At the DFT-r2SCAN level, the Mg-Ta-Ir compound Mg2TaIr3 (Cmmm, orthorhombic) shows an interband ε2 (0.5 eV) of 54, an interband ε2 (0.75 eV) of 40, an interband ε2 (1 eV) of 36, an interband ε2 (1.25 eV) of 31, an interband ε2 (1.5 eV) of 27 and an interband ε2 (2 eV) of 20.

According to DFT-r2SCAN, the Co-Rh compound Co3Rh4 (I4/mmm, tetragonal) has an interband ε2 (0.5 eV) of 107, an interband ε2 (0.75 eV) of 67, an interband ε2 (1 eV) of 52, an interband ε2 (1.25 eV) of 44, an interband ε2 (1.5 eV) of 34 and an interband ε2 (2 eV) of 26.

According to DFT-r2SCAN, the La-Ni-Pt-Sn compound La2NiPt3Sn4 (P-4m2, tetragonal) has an interband ε2 (3 eV) of 10 and an interband ε2 (5 eV) of 8.2.

According to r2SCAN+rVV10, Li3Ba2CdBi4 (P-4m2) has an interband ε2 (0.5 eV) of 0.30, an interband ε2 (0.75 eV) of 1.2, an interband ε2 (1 eV) of 2.2, an interband ε2 (1.25 eV) of 3.3, an interband ε2 (1.5 eV) of 3.6 and an interband ε2 (2 eV) of 7.2.

At the DFT-r2SCAN level, the Sr-Ag-Au-In compound SrAgAu2In (I-4m2, tetragonal) shows an interband ε2 (3 eV) of 4.3 and an interband ε2 (5 eV) of 4.7.

At the DFT-r2SCAN level, the Ti-Mo-Zn compound Ti5MoZn2 (I4/mmm, tetragonal) shows an interband ε2 (3 eV) of 16 and an interband ε2 (5 eV) of 7.9.

According to r2SCAN+rVV10, the lanthanum bismuth nitride La3BiN (P6_3/mmc, hexagonal) has an interband ε2 (0.5 eV) of 52, an interband ε2 (0.75 eV) of 37, an interband ε2 (1 eV) of 26, an interband ε2 (1.25 eV) of 16, an interband ε2 (1.5 eV) of 8.7 and an interband ε2 (2 eV) of 6.6.

According to DFT-r2SCAN, the Ca-Pd-Au compound Ca4Pd3Au (Pmm2, orthorhombic) has an interband ε2 (0.5 eV) of 20, an interband ε2 (0.75 eV) of 25, an interband ε2 (1 eV) of 26, an interband ε2 (1.25 eV) of 23, an interband ε2 (1.5 eV) of 21 and an interband ε2 (2 eV) of 13.

According to DFT-r2SCAN, the Y-Co compound YCo3 (R-3m, rhombohedral) has an interband ε2 (3 eV) of 13 and an interband ε2 (5 eV) of 6.7.

At the DFT-r2SCAN level, PtIn2 (C2/m) shows an interband ε2 (0.5 eV) of 64, an interband ε2 (0.75 eV) of 54, an interband ε2 (1 eV) of 38, an interband ε2 (1.25 eV) of 32, an interband ε2 (1.5 eV) of 25 and an interband ε2 (2 eV) of 20.

According to DFT-r2SCAN, the Zr-Rh-Cd compound Zr4RhCd (P4/mmm, tetragonal) has an interband ε2 (3 eV) of 13 and an interband ε2 (5 eV) of 10.

At the DFT-r2SCAN level, Ca5Ga2 (Ibam) shows an interband ε2 (3 eV) of 6.6 and an interband ε2 (5 eV) of 3.2.